First-principles data

reaction CH$_{3}$C(CH)CHC(CH)CH$_{3}$* + O* → CH$_{3}$C(C)CHC(CH)CH$_{3}$* + OH* on the Ru(10$\bar{1}$5) surface | RPBE//rev-vdW-DF2 (remark: not checked against measurements) | energy of reaction with all species adsorbed separately: 0.05 eV
amorphous SiO$_{2}$ surface bearing 4.1 OH groups per nm², reaction O-H* + HfCp(NMe2)3 → O-Hf(C5H5)(NMe2)2* + HNMe2 (HfCp(NMe2)3 = (cyclopentadienyl)tris(dimethylamido)hafnium) at a full inhibitor layer of methanesulfonic acid (bound by MeSO3H + OH* → CH3SO3* + H2O; 3.4 per nm²), less one molecule per cell,, surface cell area 1.45 nm² | optB88-vdW//r2SCAN+rVV10 (remark: not checked against measurements; a spectator ligand has slipped on or left its metal; one patch of a glass that a learned potential made; the slab has a lower form) | adsorbed-product state energy with respect to the isolated reactants: -0.77 eV
the reaction IrF6* + AlH2* → IrF5* + AlH2F* on Ir(111) | r2SCAN+rVV10//rev-vdW-DF2 (remark: this method puts whole depositions too far uphill; a bond is so stretched that an adsorbate may be little more than its pieces) | energy of reaction with all species adsorbed separately: -3.41 eV
decomposition of surface-bound HCOOH to surface-bound CHOH and oxygen adatom on Rh(211) | r2SCAN+rVV10//rev-vdW-DF2 (remark: not checked against measurements; the slab's lower magnetic state isn't used) | energy of reaction with all species adsorbed separately: -0.15 eV
reaction Mo(PhEt)* + O* → Mo(cyclo[C(CHCH3)CHCHCHCHCH])* + OH* on Mo(110), PhEt: ethylbenzene | RPBE//rev-vdW-DF2 (remark: this method puts whole depositions too far uphill) | energy of reaction with all species adsorbed separately: 0.99 eV
amorphous HfO$_{2}$ surface bearing 6.7 OH groups per nm², reaction O-H* + MoCl5 → O-MoCl4* + HCl at a full inhibitor layer of butanethiol (bound by BuSH + OH* → C4H9S* + H2O; 3.3 per nm²), surface cell area 1.19 nm² | optB88-vdW//r2SCAN+rVV10 (remark: not checked against measurements; one patch of a glass that a learned potential made) | overall energy change of reaction from isolated reactants to isolated products: 0.25 eV
clean W(110) surface, reaction Hf(NMe2)4 → Hf(NMe2)3* + NMe2* (Hf(NMe2)4 = tetrakis(dimethylamido)hafnium) at a full inhibitor layer of trichloro(propyl)silane (bound by Si(nPr)Cl3 → SiC3H7* + 3 Cl*; 1.3 per nm²), surface cell area 1.48 nm² | r2SCAN+rVV10 (remark: not checked against measurements; the inhibitors move aside, over an unknown barrier) | adsorbed-product state energy with respect to the isolated reactants: -1.98 eV
Si(110), with one H on each top Si atom, etch step (*Si)(*SiH)SiCl2 → the surface without it + SiCl2(g) (SiCl2 leaving; once the site has reacted with 1 HCl), 1.25 nm² cell | RPBE//r2SCAN+rVV10 (remark: r2SCAN+rVV10 missed its lab check on desorption) | ΔE for the reaction giving separated products: 0.02 eV | desorption energy of the gas-phase product: -0.18 eV
formation of CN* and H* from CNH* on the Mo/N-terminated β-Mo$_{2}$N(001) slab | optB88-vdW//rev-vdW-DF2 (remark: not checked against measurements; the program warned about an electronic state) | energy of reaction with all species adsorbed separately: -0.24 eV
cyclo[CCHCHCHCHCH]* → CHCHCHCHCCH* on the N/Ti-terminated (100) surface of TiN | RPBE//rev-vdW-DF2 (remark: not checked against measurements) | energy of reaction with all species adsorbed separately: 2.69 eV
reaction SiCH3* → CH3* + Si* on Si-terminated hexagonal MoSi2(10-11) | rev-vdW-DF2 (remark: not checked against measurements) | energy of reaction with all species adsorbed separately: 0.12 eV